Crystal; Space group; Case; Functional; Remark; Work function φ [eV]; experiment
MgAl2; -; film, in (11-20) orientation,, ~7 Å thick ({110} of the parent cubic lattice), outermost Al replaced by Cd; DFT (LDA); -; 3.91; -
rock-salt TiN; Fm-3m; (001) surface, 8.5 Å film; DFT (LDA); -; 3.11; TiN (Fm-3m): work function = 3.74 eV (approximate value)
AgIn(100) slab; C2/m, no. 12; 7.2 Å thick film; DFT-r2SCAN; doubtful: the k-mesh, or the interpolation on it, may be too coarse; 4.29; -
V2Al5(100) slab; P4/mbm, no. 127; 9.0 Å thick film; DFT-PBE; -; 3.88; -
niobium(IV) sulfide; -; neutral vacancy on the Nb sublattice in a sheet, supercell of 36 atoms; optB88-vdW; -; 6.15; -
Ti2Mo2CN(100) slab; Imm2, no. 44; 8.4 Å thick film; DFT-r2SCAN; -; 3.70; -
IrO2; P42/mnm; (100) surface, 4.5 Å film; DFT-PBE; -; 6.00; -
MoCo; -; (101) film, about 8 Å thick ({111} on the underlying cubic axes), with Ir for the outermost Co; DFT-PBE; -; 5.17; -
WSi3C4(11-20) slab; P3m1, no. 156; 7.8 Å thick film; r2SCAN+SOC; -; 4.83; -
TiIn(11-20) slab; P-6m2, no. 187; 9.3 Å thick film; DFT-PBEsol; -; 3.82; -
HfTiC; R3m; (11-20) surface, 7.9 Å film; vdW-DF-C09; -; 2.80; -
Ag3Sn(100) slab; Pmmn, no. 59; 4.8 Å thick film; DFT-PBEsol; -; 4.44; -
2H-metallic silver(0001) slab; -; 7.3 Å thick film; DFT-PBE; -; 4.59; Ag (Fm-3m): work function = 4.7 eV (mean of literature values)
AuSn4; -; film, in (001) orientation,, thickness ~10 Å, Bi replacing the outermost Sn atoms; PW91; -; 3.94; -
CdCl2-type NiI2; R-3m; sheet, 3 layers; rev-vdW-DF2; not the ground state; 5.26; -
WCr2Si6; C222; (001) surface, 12.8 Å film; DFT-PBE; doubtful; 4.26; -
RuRhAl2; P4/mmm; (110) surface, 10.5 Å film; DFT-PBEsol; -; 4.82; -
WRuO4(100) slab; Cmmm, no. 65; 10.1 Å thick film; DFT-PBEsol; -; 5.59; -
TiMoS4; Cm, no. 8; isolated sheet, 1L; r2SCAN+rVV10; -; 6.29; -
hexagonal Laves phase HfAl2(10-10) slab; -; 9.0 Å thick film; DFT-r2SCAN; -; 3.88; -
PdTeSe; P3m1; (11-20) surface, 3.9 Å film; DFT-PBEsol; doubtful; 4.19; -
ThRhAl; P-62m; (10-10) surface, 12.3 Å film; DFT-r2SCAN; -; 2.81; -
Mg2LaNi; Cmcm; (001) surface, 4.1 Å film; DFT-r2SCAN; -; 3.22; -
Mg2PtSi(10-10) slab; P6_3/mmc, no. 194; 3.7 Å thick film; DFT-PBE; -; 3.01; -